{"compound": "palladium(II) disulfate (PdS₂O₇)", "space_group": "Cmcm", "method": "vdW-DF-cx", "formation enthalpy [eV atom⁻¹]": -1.04}
{"compound": "Ta₃Mo₃C", "space_group": "P2₁/m", "system": "spin polarization neglected", "method": "r2SCAN", "formation enthalpy [eV atom⁻¹]": -0.26}
{"compound": "Ru₇C", "space_group": "P3̄m1", "method": "r2SCAN", "formation enthalpy [eV atom⁻¹]": 0.15}
{"compound": "LaAlSiS₅", "space_group": "Pbca", "method": "r2SCAN+rVV10", "formation enthalpy [eV atom⁻¹]": -1.50}
{"compound": "FeCo₃Rh₄Si₄", "space_group": "Pm", "method": "r2SCAN", "formation enthalpy [eV atom⁻¹]": -0.53}
{"compound": "potassium cyanide (KCN)", "space_group": "P4mm", "method": "r2SCAN", "formation enthalpy [eV atom⁻¹]": -0.33, "expt.": "KCN (Fm-3m): formation enthalpy = -113 kJ/mol (298 K)"}
{"compound": "Zr₉CoPd₉Pb₈Bi", "space_group": "P31m", "method": "r2SCAN", "formation enthalpy [eV atom⁻¹]": -0.56}
{"compound": "1T-cobalt diselenide", "method": "r2SCAN+rVV10", "formation enthalpy [eV atom⁻¹]": -0.31, "expt.": "CoSe2 (Pa-3): formation enthalpy = -92.5 kJ/mol, or -0.32 eV/atom (298.15 K, from cell measurements at 343 to 431 K, electrochemical cell)"}
{"compound": "SrHgSn", "space_group": "P63mc", "method": "r2SCAN+rVV10", "formation enthalpy [eV atom⁻¹]": -0.67}
{"compound": "(CH₃Cl)₂(Cl₂)", "space_group": "P1̄", "method": "rev-vdW-DF2", "formation enthalpy [eV atom⁻¹]": -0.26}
{"compound": "MgHf3Mo", "space_group": "C2/m", "method": "r2SCAN", "formation enthalpy [eV atom⁻¹]": -0.01}
{"compound": "Ag₂HfTiO₅", "space_group": "P1", "method": "r2SCAN", "formation enthalpy [eV atom⁻¹]": -2.38}
{"compound": "Zn4Ge5As6Te", "space_group": "F-43m", "method": "r2SCAN", "formation enthalpy [eV atom⁻¹]": -0.20}
{"compound": "Co₅SiP₂", "space_group": "P3̄m1", "method": "r2SCAN+rVV10", "formation enthalpy [eV atom⁻¹]": -0.22}
{"compound": "CoZn₂In", "space_group": "Pmmm", "method": "r2SCAN", "formation enthalpy [eV atom⁻¹]": 0.20}
{"compound": "LaCo₂AlO₅", "space_group": "P1̄", "method": "r2SCAN+U", "formation enthalpy [eV atom⁻¹]": -2.56}
{"compound": "MgGa₂GeO₆", "space_group": "P2₁/c", "method": "r2SCAN", "formation enthalpy [eV atom⁻¹]": -2.19}
{"compound": "Cu2HfRuS5", "space_group": "P1", "system": "no spin", "method": "r2SCAN+rVV10", "formation enthalpy [eV atom⁻¹]": -0.83}
{"compound": "brezinaite (Cr3S4)", "space_group": "C2/m", "method": "r2SCAN", "formation enthalpy [eV atom⁻¹]": -1.03, "expt.": "formation enthalpy = -599.2 kJ/mol, or -0.8872 eV/atom (brezinaite, 298.15 K)"}
{"compound": "Cu₂MnTiO₆", "space_group": "P2/m", "method": "r2SCAN+U", "formation enthalpy [eV atom⁻¹]": -1.85}
{"compound": "Cd₄Nb₂O₉", "space_group": "P3c1", "method": "r2SCAN", "formation enthalpy [eV atom⁻¹]": -2.04}
{"compound": "Li₅N", "space_group": "R3̄m", "method": "r2SCAN", "formation enthalpy [eV atom⁻¹]": -0.26}
{"compound": "In₂N", "space_group": "R3m", "system": "spin polarization neglected", "method": "r2SCAN", "formation enthalpy [eV atom⁻¹]": -0.01}
{"compound": "TiIn₂C", "space_group": "Cmcm", "method": "r2SCAN", "formation enthalpy [eV atom⁻¹]": -0.33}